Q: What does r2SCAN give for Si_Hf-O_i in ferroelectric orthorhombic hafnium(IV) oxide (charge +2, at a 3-fold site of O, C1 symmetry, local vibrational mode: the 4th highest of 4, mainly a stretch of O-O)?
A: The share of the mode's kinetic energy (on an O 1.49 Å from the defect's O) is 0.48, the share of the mode's kinetic energy (on the defect's O with the longer distance to its nearest O) is 0.41 and the share of the mode's kinetic energy (on an O 1.66 Å from the defect's Si) is 0.05.

Task: estimate the r2SCAN+rVV10//rev-vdW-DF2 result for the reaction Al(CH3)3* → Al(CH3)2* + CH3* on Al-terminated θ-CuAl2(001) precovered with 3.8 (Cp) per nm² (1.83 nm² cell) (remark: the same calculation in rev-vdW-DF2 missed its lab check on clean surfaces' barriers; the surface itself rearranges; the barrier may be far too high, as the path may not begin at the reactant's lowest pose; the layer rearranges into a higher form than its reference, and a lower one may exist; the search may have missed a lower arrangement of the layer).
Answer: activation barrier from the adsorbed reactant 1.55 eV

Q: What does LC-ωPBE-D3(BJ)/SMD//B3LYP-D4 give for the cleavage of the Si–Ge bond by aqueous F⁻ in the Si(GeH3)(OH)F-GeH3 cluster model of SiGe (extra explicit waters: 3, etchant: 1 M, mechanism: associative) (remark: this method missed its lab check; in ωB97M-V/SMD it lies below a neighboring minimum, so is no barrier from that side)?
A: The Gibbs energy of the first transition state relative to the separated reactants (Si-F forms, 25 °C) is 24.6 kJ/mol.

Q: What does r2SCAN-D4/SMD//B3LYP-D4 give for the aqueous cleavage of the Si-O bond of SiF-O at a corner of the cube Si8O12, whose other corners bear H (a cluster model of SiO2) by water (helped by H3PO4) (extra explicit waters: 3, etchant: 1 M, mechanism: associative) (remark: this method missed its lab check)?
A: The Gibbs energy barrier at 25 °C (largest rise from the reactants or any minimum reached first) is 63.9 kJ/mol and the log10 of the Eyring rate per bond in s⁻¹ (25 °C, 1 mol/L of etchant) is 1.6.

Q: What does PBEsol on HSE06 geometries give for Mg on Ga's site next to interstitial H in zinc-blende GaP (F-43m) (charge -1, spin 1/2, about Cs symmetry, nucleus: H with 1 P at 1.55 Å and 1 Mg at 2.13 Å, part of the defect, 3.99 Å from the atom with the most spin) (remark: this charge is never the stable one)?
A: The isotropic ¹H hyperfine coupling a is 303 MHz, the axial ¹H hyperfine coupling b (A∥ = a + 2b) is 0.00 MHz and the net spin on the atom (in its Voronoi cell) is 0.178 electrons.

Q: What does r2SCAN molecular dynamics give for the recoil ejection of SiO from the surface of H-capped Si0.5Ge0.5(100)-(2×1) surface (one H per dimer atom) to which 6.5 O per nm² have been added (Si at z_top − 2.45 Å (z_top = highest atom), SiO kicked as one unit along the outward normal with its shared ligands, bonded to the surface via 1 Si-Ge, 2 Si-O and 1 O-Si, A = 1.22 nm², T = 0 K, 17.73 eV recoil, single trajectory)?
A: The rise of the SiO (at 6.22 fs) is 0.53 Å, the rise of the SiO (at 13.17 fs) is 1.05 Å, the rise of the SiO (at 21.6 fs) is 1.56 Å, the rise of the SiO (at 32.1 fs) is 2.06 Å, the rise of the SiO (at 44.1 fs) is 2.50 Å and the rise of the SiO (at 61.56 fs) is 3.03 Å.

Task: estimate the r2SCAN ΔSCF on HSE06 geometries result for an O atom (bonded to 1 H at 0.96 Å, 1 Ga at 2.07 Å, 1 In at 2.21 Å and 1 Zn at 2.29 Å; bonded to the added H; 0.9 Å into the amorphous InGaZnO4 from the interface) at an O vacancy with added H (charge +3; 0.4 Å into the amorphous InGaZnO4 from the interface) in a stack of a-Al2O3 on a-InGaZnO4 (remark: atoms' shifts narrowly missed their lab check; one small model of the interface; includes a wider rearrangement of the stack; an unsure alignment; atoms move off their sites; the passivant doesn't stay bonded at the defect).
Answer: core-level O 1s binding-energy shift (relative to the same atom without the defect) 2.61 eV

Task: estimate the RPBE result for Mo migration along the hcp Ru (11-22)[1-100] symmetric tilt GB (remark: the same calculation in r2SCAN missed its lab check).
Answer: migration barrier of the pair of substitutional Mo and a vacancy on Ru sites (along [1-100]) 1.90 eV and migration barrier of the pair of substitutional Mo and a vacancy on Ru sites (along [11-2-3]) 1.25 eV

Q: What does r2SCAN give for a Zn atom (bonded to 4 O; 2.81 Å from the defect) at interstitial H (charge -1; as H on metal; nearest metals Zn at 1.6 Å, Zn at 1.7 Å, In at 2.8 Å, Zn at 2.8 Å and Zn at 3.3 Å) in amorphous oxide of In and Zn in the atomic ratio 1:2 (remark: such values missed their lab check; a learned potential made the glass; usually not the lowest form at this charge)?
A: The quadrupole coupling C_Q of ⁶⁷Zn is -19.8 MHz and the field-gradient asymmetry η is 0.39.

Q: What does r2SCAN give for an O atom (bonded to 2 Ga and 2 Zn; to 2 Ga and 1 Zn without the defect; 2.42 Å from the defect) at interstitial H (charge -1; as H on metal; nearest metals Ga at 1.7 Å, Zn at 1.7 Å, Ga at 2.4 Å, In at 2.9 Å and In at 2.9 Å) in amorphous In-Ga-Zn oxide (In:Ga:Zn = 3:2:1) (remark: not checked against measurements; a learned potential made the glass; usually not the lowest form at this charge; without the cell's charged background, about 0.2 eV higher per unit of positive charge; with the core hole its sign may differ)?
A: The initial-state O 1s binding-energy shift (relative to its element's mean in the defect-free film) is 0.06 eV and the initial-state O 1s binding-energy shift (relative to the same atom without the defect) is 0.00 eV.

Task: estimate the r2SCAN with semicore states result for an O atom (bonded to 2 In and 2 Zn at 1.97 to 2.37 Å) in amorphous phase of In-Ga-Zn-O with 1:3:6 cation stoichiometry (no defects, quench #6) (remark: such values missed their lab check; a learned potential made the glass).
Answer: quadrupole coupling C_Q of ¹⁷O -1.68 MHz

Q: What does HSE06 give for Ge_Al-Li_Al in wurtzite aluminium nitride (global-minimum configuration found for each charge state) (remark: not checked against measurements)?
A: The change in formation energy at a hydrostatic volume change of -1.5% (charge -1, Fermi level at the valence band top) is 62 meV, the change in formation energy at a hydrostatic volume change of +1.5% (charge -1, Fermi level at the valence band top) is -69 meV, the change in formation energy at -2% biaxial strain in the (001) plane (charge -1, Fermi level at the valence band top) is 309 meV, the change in formation energy at +2% biaxial strain in the (001) plane (charge -1, Fermi level at the valence band top) is -376 meV, the change in formation energy at -1% strain under uniaxial stress along [100] in the most favourable orientation (charge -1, Fermi level at the valence band top) is 62 meV and the change in formation energy at +1% strain under uniaxial stress along [100] in the most favourable orientation (charge -1, Fermi level at the valence band top) is -68 meV.

Q: What does r2SCAN+rVV10 give for a 4-atom Sn cluster on bare β-Si3N4(0001) (lowest-energy structure found, unreacted with the surface) (remark: this method missed its lab check; the surface is metastable, as it has a lower form)?
A: The binding energy per atom against isolated adatoms (positive if bound) is 0.39 eV, the binding energy per atom against free atoms (positive if bound) is 4.40 eV and the energy to split into adsorbed clusters of 2 and 2 atoms is 0.57 eV.

Task: estimate the PBEsol ΔSCF on r2SCAN+rVV10 geometries result for an N atom (bonded to 2 C and Hf, and to In of the surface; one of 2 alike) of intact adsorbed Hf(NMe2)4 on clean InP(110) slab (surface coverage 0.68 nm⁻²) (remark: not checked against measurements).
Answer: core-level N 1s binding-energy shift (relative to N bonded to 2 C and Hf in gaseous Hf(NMe2)4) 0.38 eV

Q: What does transition-state theory on ωB97M-V//r2SCAN+rVV10 give for the ligand transfer F* + B(CH3)3 → CH3* + BF(CH3)2, which hands CH3 to a top Zr atom (originally bonded to 6 F) on β-ZrF4(-111) (1.80 nm² cell) (remark: r2SCAN+rVV10 missed its lab check on barriers; a lower path may exist; the products lie above the transition state)?
A: The log10 of the rate of crossing the barrier in s⁻¹ (from the gas at 1 Torr, per free site, 150 °C) is -8.7, the log10 of the rate of crossing the barrier in s⁻¹ (from the gas at 1 Torr, per free site, 250 °C) is -7.0, the log10 of the rate of crossing the barrier in s⁻¹ (from the gas at 1 Torr, per free site, 350 °C) is -5.9, the log10 of the rate constant of crossing the barrier in s⁻¹ (from the adsorbed state, 150 °C) is -1.2, the log10 of the rate constant of crossing the barrier in s⁻¹ (from the adsorbed state, 250 °C) is 1.0 and the log10 of the rate constant of crossing the barrier in s⁻¹ (from the adsorbed state, 350 °C) is 2.5.

Q: What does r2SCAN on r2SCAN+rVV10 geometries give for a surface Zn atom (bonded to 3 O, and to N of the adsorbate; 1.1 Å below the adsorbate-free surface's top heavy atom) beside the adsorbed product of the step O-In(NMe2)2* + H2O → O-In(NMe2)(OH)* + HNMe2 (earlier: In(NMe2)3 monomer binds at O-H and loses NMe2 as HNMe2) on hydroxyl-covered wurtzite-type ZnO(0001) bearing 5.6 bridge-bonded OH groups per square nanometer (surface coverage 0.92 nm⁻²) (remark: the slab has an unscreened polarization field; the product may have lower forms)?
A: The Bader charge of Zn (ground state) is 1.24 e and the Bader charge of Zn (with the core hole, counting its charge) is 1.81 e.